DFT results

Task: estimate the r2SCAN result for Mn3N (P6_322, #182).
Answer: bulk modulus 92 GPa

Task: estimate the r2SCAN+rVV10 result for GaPSe2S2 (C2).
Answer: bulk modulus 28 GPa

Q: What does r2SCAN give for Tl2La4Ag4Te9 (C2/m, #12)?
A: The bulk modulus is 33 GPa.

Task: estimate the r2SCAN+rVV10 result for Y3NTe3 (P2_1/c, #14).
Answer: bulk modulus 55 GPa

Task: estimate the r2SCAN+rVV10 result for K2HgCl4 (Cmmm, #65).
Answer: bulk modulus 16 GPa

Q: What does r2SCAN give for SrSnTe2 (C2/m, #12)?
A: The bulk modulus is 39 GPa.

Task: estimate the PBEsol result for Hf6Os5Hg (P4/mmm).
Answer: bulk modulus 206 GPa

Task: estimate the r2SCAN+rVV10 result for Cd2GaAsS2 (Pmn2_1, #31).
Answer: bulk modulus 66 GPa

Experimentally, MnSnO3 (perovskite, Pnma) has a bulk modulus of 196 GPa (powder, isothermal, high-pressure phase, extrapolated to zero pressure, K' assumed 4, diamond anvil cell XRD).
Q: What does r2SCAN+U give for ilmenite-type manganese metastannate?
A: The bulk modulus is 159 GPa.

Q: What does r2SCAN give for PbSc2S4 (Pnma)?
A: The bulk modulus is 74 GPa.

Task: estimate the r2SCAN result for Lu2MoO6 (P2/c, #13).
Answer: bulk modulus 174 GPa

Task: estimate the r2SCAN result for MgNi3O7 (P-1, #2).
Answer: bulk modulus 192 GPa